Compound & System & Functional & Remark & Result \\
\hline
Rh at an W site in a-W2N & averaged over sites & DFT (r2SCAN) & not checked against measurements; a learned potential made the glass; sites were chosen for an easy hop of the host's atom & impurity–vacancy binding energy with a neighboring V_W (positive values mean attraction) 0.02 eV \\
Pt at an W site in a-W64B20N16 & averaged over sites & RPBE on r2SCAN geometries & not checked against measurements; a learned potential made the glass; sites were chosen for an easy hop of the host's atom & impurity–vacancy binding energy with a neighboring V_W (positive values mean attraction) 0.33 eV; vacancy-mediated migration barrier into an adjacent W vacancy 0.40 eV; vacancy-mechanism activation energy referenced to W self-diffusion, ΔEm − Eb with Eb positive for attraction -0.69 eV \\
Ge at an W site in a-W50Si20N30 & averaged over sites & DFT (r2SCAN) & not checked against measurements; a learned potential made the glass; only 1 site gave a value; sites were chosen for an easy hop of the host's atom & impurity–vacancy binding energy with a neighboring V_W (positive values mean attraction) 0.39 eV; vacancy-mediated migration barrier into an adjacent W vacancy 1.55 eV; vacancy-mechanism activation energy referenced to W self-diffusion, ΔEm − Eb with Eb positive for attraction -1.00 eV \\
Ru at an W site in a-W39Si23N38 & averaged over sites & DFT (r2SCAN) & not checked against measurements; a learned potential made the glass; some hops differ from the host atom's; sites were chosen for an easy hop of the host's atom & impurity–vacancy binding energy with a neighboring V_W (positive values mean attraction) 0.10 eV \\
Zr at an W site in a-W39Si23N38 & averaged over sites & DFT (r2SCAN) & not checked against measurements; a learned potential made the glass; some hops don't start from their lowest state; sites were chosen for an easy hop of the host's atom & impurity–vacancy binding energy with a neighboring V_W (positive values mean attraction) -0.06 eV; vacancy-mediated migration barrier into an adjacent W vacancy 0.83 eV; vacancy-mechanism activation energy referenced to W self-diffusion, ΔEm − Eb with Eb positive for attraction -0.57 eV \\
Re at an W site in a-Ru46W28N26 & averaged over sites & DFT (r2SCAN) & not checked against measurements; a learned potential made the glass; only 2 sites gave a value; sites were chosen for an easy hop of the host's atom & impurity–vacancy binding energy with a neighboring V_W (positive values mean attraction) 0.21 eV; vacancy-mediated migration barrier into an adjacent W vacancy 1.41 eV; vacancy-mechanism activation energy referenced to W self-diffusion, ΔEm − Eb with Eb positive for attraction -0.11 eV \\
B at an W site in a-WN & averaged over sites & RPBE on r2SCAN geometries & not checked against measurements; a learned potential made the glass; some hops differ from the host atom's; only 2 sites gave a value; sites were chosen for an easy hop of the host's atom & impurity–vacancy binding energy with a neighboring V_W (positive values mean attraction) 0.26 eV \\
Pt at an W site in a-W36Si14N50 & averaged over sites & RPBE on r2SCAN geometries & not checked against measurements; a learned potential made the glass; only 1 site gave a value; sites were chosen for an easy hop of the host's atom & impurity–vacancy binding energy with a neighboring V_W (positive values mean attraction) 0.61 eV \\